Compound; Space group; Theory; Hyperbolic bandwidth [eV]; ⟨ε2^inter⟩ (800–2500 nm)
rhombohedral In₄AuPd₂Rh; R3̄m; DFT (r2SCAN); 0.00; 18
Y2Pt4GaGe3; P-4m2; DFT (r2SCAN); 0.00; 31
monoclinic RhMgLa₃; C2/m; DFT (r2SCAN); 0.00; 42
tetragonal Sn₄Au₃PdLa₂; P4̄m2; DFT (r2SCAN); 0.00; 27